Computed values

1. BCT-zinc(II) oxide: GGA-PBEsol elastic tensor component C$_{33}$ 232.2 GPa, elastic tensor component C$_{44}$ 31.16 GPa
2. Ag$_{2}$GaAlO$_{4}$ (P-3m1): GGA-PBEsol elastic tensor component C$_{33}$ 468.0 GPa, elastic tensor component C$_{44}$ 17.80 GPa, ν$_{H}$ 0.347
3. Sc2AlN3 (P-3m1): GGA-PBE elastic tensor component C$_{33}$ 463.2 GPa, elastic tensor component C$_{44}$ 133.6 GPa
4. SrTi$_{2}$ZrO$_{6}$ (P4/mmm): GGA-PBEsol elastic tensor component C$_{33}$ 376.7 GPa, elastic tensor component C$_{44}$ 29.37 GPa
5. La2Mg17 (R-3m): GGA-PBEsol elastic tensor component C$_{33}$ 82.33 GPa, elastic tensor component C$_{44}$ 27.75 GPa, ν$_{H}$ 0.205, polycrystalline longitudinal elastic wave velocity v$_{l}$ 5.584 km/s, speed of sound (shear waves, polycrystal) 3.402 km/s, Θ$_{D}$ (elastic) 386.1 K
6. MgCuP (P-62m): GGA-PBE elastic tensor component C$_{33}$ 180.9 GPa, elastic tensor component C$_{44}$ 34.18 GPa
7. Ga$_{3}$NAs$_{2}$ (P3m1): GGA-PBE elastic tensor component C$_{33}$ 162.0 GPa, elastic tensor component C$_{44}$ 37.43 GPa, ν$_{H}$ 0.296, empirical Vickers hardness estimate 5.196 GPa, polycrystalline longitudinal elastic wave velocity v$_{l}$ 4.753 km/s, speed of sound (shear waves, polycrystal) 2.558 km/s
8. HfSSe (P3m1): DFT-LDA elastic tensor component C$_{33}$ 55.80 GPa, elastic tensor component C$_{44}$ 16.82 GPa, ν$_{H}$ 0.210
9. CeCuGeH (P-3m1), cell parameters taken from CeCuSnH: GGA-PBE elastic tensor component C$_{33}$ 70.73 GPa, elastic tensor component C$_{44}$ 44.21 GPa, ν$_{H}$ 0.144, polycrystalline longitudinal elastic wave velocity v$_{l}$ 3.942 km/s, speed of sound (shear waves, polycrystal) 2.543 km/s, Θ$_{D}$ (elastic) 317.6 K
10. WSnS3Se (P3m1): PBE+D3(BJ) elastic tensor component C$_{33}$ 47.39 GPa, elastic tensor component C$_{44}$ 7.52 GPa
11. InAl$_{2}$As$_{2}$Bi (P3m1): r²SCAN elastic tensor component C$_{33}$ 110.1 GPa, elastic tensor component C$_{44}$ 21.86 GPa, ν$_{H}$ 0.300, polycrystalline longitudinal elastic wave velocity v$_{l}$ 4.086 km/s, speed of sound (shear waves, polycrystal) 2.186 km/s, Θ$_{D}$ (elastic) 240.9 K
12. D022 tantalum trialuminide: r²SCAN elastic tensor component C$_{33}$ 302.0 GPa, elastic tensor component C$_{44}$ 117.1 GPa, ν$_{H}$ 0.181, polycrystalline longitudinal elastic wave velocity v$_{l}$ 6.543 km/s, speed of sound (shear waves, polycrystal) 4.083 km/s, Θ$_{D}$ (elastic) 535.5 K
13. Ba2SnZrO6 (P4/mmm): GGA-PBEsol elastic tensor component C$_{33}$ 308.3 GPa, elastic tensor component C$_{44}$ 88.87 GPa, ν$_{H}$ 0.245, polycrystalline longitudinal elastic wave velocity v$_{l}$ 6.530 km/s, speed of sound (shear waves, polycrystal) 3.793 km/s, Θ$_{D}$ (elastic) 515.8 K
14. B$_{2}$SbAs (P-4m2): GGA-PBEsol elastic tensor component C$_{33}$ 230.6 GPa, elastic tensor component C$_{44}$ 119.4 GPa, ν$_{H}$ 0.170, empirical Vickers hardness estimate 15.35 GPa, polycrystalline longitudinal elastic wave velocity v$_{l}$ 6.660 km/s, speed of sound (shear waves, polycrystal) 4.200 km/s
15. Li$_{3}$Ga (Fm-3m): GGA-PBE elastic tensor component C$_{33}$ 34.95 GPa, elastic tensor component C$_{44}$ 30.14 GPa, ν$_{H}$ 0.235
16. BaMg$_{2}$Bi$_{2}$ (P-3m1): GGA-PBEsol elastic tensor component C$_{33}$ 59.54 GPa, elastic tensor component C$_{44}$ 25.66 GPa, ν$_{H}$ 0.238, polycrystalline longitudinal elastic wave velocity v$_{l}$ 3.294 km/s, speed of sound (shear waves, polycrystal) 1.932 km/s, Θ$_{D}$ (elastic) 198.2 K
17. Sb2SeTe2 (R3m): PBE+D3(BJ) elastic tensor component C$_{33}$ 53.51 GPa, elastic tensor component C$_{44}$ 37.63 GPa, ν$_{H}$ 0.241
18. SiGe (P3m1): r²SCAN elastic tensor component C$_{33}$ 196.0 GPa, elastic tensor component C$_{44}$ 53.71 GPa, ν$_{H}$ 0.204, empirical Vickers hardness estimate 9.423 GPa, polycrystalline longitudinal elastic wave velocity v$_{l}$ 6.540 km/s, speed of sound (shear waves, polycrystal) 3.989 km/s
19. Li$_{2}$TaNbO$_{6}$ (P4/m): GGA-PBE elastic tensor component C$_{33}$ 468.6 GPa, elastic tensor component C$_{44}$ 67.03 GPa
20. 21R-carborundum: GGA-PBE elastic tensor component C$_{33}$ 531.9 GPa, elastic tensor component C$_{44}$ 160.5 GPa, ν$_{H}$ 0.162, empirical Vickers hardness estimate 28.04 GPa, polycrystalline longitudinal elastic wave velocity v$_{l}$ 12.05 km/s, speed of sound (shear waves, polycrystal) 7.653 km/s; vs measured: longitudinal speed of sound 13270 m/s (21R, 300 K); SiC (phase not stated): transverse speed of sound 7.74 km/s (ceramic, SiC-B grade, density 3.23 g/cm3); SiC (α, P63mc): Poisson's ratio 0.14, Vickers hardness 2500 kgf/mm² (pressureless-sintered dense commercial ceramic)
21. NbSiC2 (P3m1): GGA-PBEsol elastic tensor component C$_{33}$ 385.4 GPa, elastic tensor component C$_{44}$ 33.68 GPa, ν$_{H}$ 0.344, polycrystalline longitudinal elastic wave velocity v$_{l}$ 7.765 km/s, speed of sound (shear waves, polycrystal) 3.789 km/s, Θ$_{D}$ (elastic) 552.1 K
22. Al$_{3}$N$_{2}$P (P3m1): GGA-PBE elastic tensor component C$_{33}$ 305.0 GPa, elastic tensor component C$_{44}$ 54.30 GPa, unscreened plasma energy averaged over polarisation directions 2.330 eV, Drude ħω_p (ab-plane component) 2.467 eV, Drude plasma energy ħω_p along the c axis 2.028 eV, ρ × λ (directional average) 46.49 10⁻¹⁶ Ω m²
23. Ba$_{3}$ZrPb$_{2}$O$_{9}$ (P-3m1): r²SCAN elastic tensor component C$_{33}$ 235.4 GPa, elastic tensor component C$_{44}$ 84.43 GPa
24. MgCd$_{2}$S$_{2}$Se (P3m1): GGA-PBEsol elastic tensor component C$_{33}$ 89.73 GPa, elastic tensor component C$_{44}$ 14.31 GPa, ν$_{H}$ 0.366, polycrystalline longitudinal elastic wave velocity v$_{l}$ 4.287 km/s, speed of sound (shear waves, polycrystal) 1.969 km/s, Θ$_{D}$ (elastic) 225.8 K
25. beta-trisilicon tetranitride (P6$_{3}$/m), initial symmetry P63/m: GGA-PBEsol elastic tensor component C$_{33}$ 533.4 GPa, elastic tensor component C$_{44}$ 96.50 GPa; vs measured: C33 600 GPa (β, whiskers), C44 108 GPa (β, single crystal)
26. CuNbO$_{3}$ (R-3c): GGA-PBEsol elastic tensor component C$_{33}$ 278.0 GPa, elastic tensor component C$_{44}$ 55.81 GPa, maximum phonon frequency at Γ (simulation cell) 781.9 cm^-1, ν$_{H}$ 0.411, polycrystalline longitudinal elastic wave velocity v$_{l}$ 6.790 km/s, speed of sound (shear waves, polycrystal) 2.638 km/s
27. TaSnSe$_{4}$ (P-3m1): PBE+D3(BJ) elastic tensor component C$_{33}$ 46.80 GPa, elastic tensor component C$_{44}$ 13.82 GPa
28. wurtzite aluminium arsenide, cell parameters taken from GaAs: DFT-LDA elastic tensor component C$_{33}$ 155.6 GPa, elastic tensor component C$_{44}$ 32.00 GPa, ν$_{H}$ 0.280, polycrystalline longitudinal elastic wave velocity v$_{l}$ 5.851 km/s, speed of sound (shear waves, polycrystal) 3.236 km/s, Θ$_{D}$ (elastic) 381.2 K; vs measured: unstrained AlAs (F-43m): longitudinal speed of sound 5.7 km/s (approximate, derived from GaAs/AlAs superlattice line frequencies with elastic model, along growth axis, Raman folded acoustic phonons); unstrained AlAs (cubic, F-43m): Debye temperature 417 K (300 K); unstrained AlAs (zincblende, F-43m): Poisson's ratio 0.3
29. K$_{2}$BrI (P4/mmm): DFT-LDA elastic tensor component C$_{33}$ 52.08 GPa, elastic tensor component C$_{44}$ 7.79 GPa
30. MgHg$_{2}$PAs (P3m1): GGA-PBEsol elastic tensor component C$_{33}$ 84.96 GPa, elastic tensor component C$_{44}$ 17.90 GPa
31. Hg2MgS2Se (I-4m2): GGA-PBEsol elastic tensor component C$_{33}$ 62.26 GPa, elastic tensor component C$_{44}$ 22.79 GPa, ν$_{H}$ 0.372, polycrystalline longitudinal elastic wave velocity v$_{l}$ 3.527 km/s, speed of sound (shear waves, polycrystal) 1.593 km/s, Θ$_{D}$ (elastic) 181.7 K
32. ZnTlAlO$_{4}$ (R3m): GGA-PBE elastic tensor component C$_{33}$ 244.5 GPa, elastic tensor component C$_{44}$ 49.77 GPa, ν$_{H}$ 0.348, polycrystalline longitudinal elastic wave velocity v$_{l}$ 5.539 km/s, speed of sound (shear waves, polycrystal) 2.674 km/s, Θ$_{D}$ (elastic) 388.8 K